Simulation summary

monoclinic tungsten dioxide; hybrid DFT (HSE06); calculated band gap E_g 0.19 eV
Rb2Ag2ZrSeS3 (space group P1); r2SCAN with spin–orbit coupling; r2SCAN gap with SOC 2.34 eV
Sr2Ru5B4 (space group Fmmm); DFT (r2SCAN); number of electrons in occupied 4d states per Ru atom 7.3; occupied Ru 4d band center relative to the Fermi level -2.45 eV; number of electrons in occupied 2p states per B atom 2.4; occupied B 2p band center relative to the Fermi level -3.38 eV
C6H8Cl2N4 (space group C2/c); r2SCAN+rVV10; chlorine electric field gradient (V_zz) 4.12 ×10²¹ V/m²; EFG asymmetry (Cl) 0.77; size of the Cl NMR quadrupolar coupling C_Q 8.15 MHz; highest Cl NQR frequency 4.45 MHz
La4PdPt2 (space group C2/m); DFT (r2SCAN); density of states at the Fermi level with spin-orbit coupling 0.66 per eV per atom
lithium peroxide (space group C2/m); DFT (r2SCAN); single-crystal elastic constant C11 117 GPa; single-crystal elastic constant C12 59.1 GPa; single-crystal elastic constant C13 38.3 GPa; single-crystal elastic constant C22 127 GPa; single-crystal elastic constant C23 37.2 GPa; single-crystal elastic constant C33 146 GPa
Mn7F18 (space group P-1); r2SCAN+U; θ_CW 245 K
RhAuBi6 (space group C2/m); r2SCAN+rVV10; mean Bader charge on rhodium atoms -0.59 e; mean Bader charge on gold atoms -0.67 e; mean Bader charge on bismuth atoms 0.21 e
BaMo2(P2O7)2 (space group C2/c); r2SCAN+U; single-crystal elastic constant C11 193 GPa; single-crystal elastic constant C12 18.3 GPa; single-crystal elastic constant C13 39.1 GPa; single-crystal elastic constant C22 112 GPa; single-crystal elastic constant C23 32.0 GPa; single-crystal elastic constant C33 103 GPa
KHg2RuBr8 (space group P-1); hybrid DFT (HSE06); calculated band gap E_g 1.78 eV
C24H28N4O4 (space group P-1); r2SCAN+rVV10; mean Bader charge on carbon atoms 0.10 e; mean Bader charge on hydrogen atoms 0.06 e; mean Bader charge on oxygen atoms -0.64 e; mean Bader charge on nitrogen atoms -0.32 e
C11H18INO (space group P-1); r2SCAN+rVV10; size of the N NMR quadrupolar coupling C_Q 0.929 MHz; highest N NQR frequency 0.746 MHz; iodine electric field gradient (V_zz) -7.87 ×10²¹ V/m²; EFG asymmetry (I) 1; size of the I NMR quadrupolar coupling C_Q 131 MHz; highest I NQR frequency 34.6 MHz
C7H15NO4 (space group P2_1); r2SCAN+rVV10 shifted to the HSE06 gap; 589 nm refractive index along an indicatrix axis inclined at 36° to a 1.57; refractive index n_b at 589 nm 1.61; index of refraction at 589 nm for light polarized 52° from the c-axis 1.62
Zr3Ti3NiSb2 (space group P-62m), Mössbauer hyperfine parameters of 121Sb; DFT (r2SCAN); Sb isomer shift δ (vs. InSb) 2.25 mm/s; Sb quadrupole coupling constant 0.49 mm/s; antimony electric field gradient (V_zz) -1.11 ×10²¹ V/m²; EFG asymmetry (Sb) 0.29
Y2Rh5GaB2 (space group P4/mbm); DFT (r2SCAN); Y 4d projected DOS at the Fermi level (states/eV per Y atom) 0.26; Rh 4d projected DOS at the Fermi level (states/eV per Rh atom) 0.31; Ga 4s projected DOS at the Fermi level (states/eV per Ga atom) 0.016; Ga 4p projected DOS at the Fermi level (states/eV per Ga atom) 0.23; B 2p projected DOS at the Fermi level (states/eV per B atom) 0.16
CoNi (space group Cm); DFT (r2SCAN); V/N 10.6 Å3/atom
NiPtSn (space group P2_1/m); DFT (r2SCAN); Ni 3d projected DOS at the Fermi level (states/eV per Ni atom) 0.84; Pt 5d projected DOS at the Fermi level (states/eV per Pt atom) 0.25; Sn 5s projected DOS at the Fermi level (states/eV per Sn atom) 0.081; Sn 5p projected DOS at the Fermi level (states/eV per Sn atom) 0.30
C20H28N8Na2NiO6 (space group P-1); r2SCAN+rVV10; average electron effective mass 44.00 mₑ
SrCa7Mn5Ti3O23 (space group P1); r2SCAN+U; shear modulus 85.5 GPa; modulus of elasticity in tension 219 GPa; Poisson's ratio (μ) 0.28; crystallographic density D_x 4.38 g cm⁻³; bulk modulus under hydrostatic loading 167 GPa; universal elastic anisotropy index 0.16
manganese tetrafluoride (space group P2_1/c); r2SCAN+U+rVV10; electron mass parallel to the b-axis 22 mₑ; conduction-band effective mass normal to the (001) plane 24 mₑ
HfTi2Al3 (space group Cmmm); DFT (r2SCAN); plasma energy ħω_p 3.92 eV; rms band velocity at the Fermi level 4.12 ×10⁵ m/s; figure of merit ρ_0λ 14.0 ×10⁻¹⁶ Ω m²; minimum plasma frequency 3.16 eV; max. plasma freq. 4.35 eV; product of resistivity and electron mean free path along the most favourable axis 11.0 ×10⁻¹⁶ Ω m²
SrFeIrAs2 (space group I-4m2); DFT (r2SCAN); strontium electric field gradient (V_zz) -2.32 ×10²¹ V/m²; EFG asymmetry (Sr) 0.09; size of the Sr NMR quadrupolar coupling C_Q 17.1 MHz; highest Sr NQR frequency 2.85 MHz; iron electric field gradient (V_zz) 2.05 ×10²¹ V/m²; EFG asymmetry (Fe) 0.12
CsCaZnF6 (space group C2/m); DFT (r2SCAN); magnetic moment per atom 0.11 μB/atom
CaRhAl4Si2 (space group P4/mmm); DFT (r2SCAN); imaginary part of the interband dielectric function at 0.5 eV 23; imaginary part of the interband dielectric function at 0.75 eV 27; imaginary part of the interband dielectric function at 1 eV 19; imaginary part of the interband dielectric function at 1.25 eV 24; imaginary part of the interband dielectric function at 1.5 eV 28; imaginary part of the interband dielectric function at 2 eV 23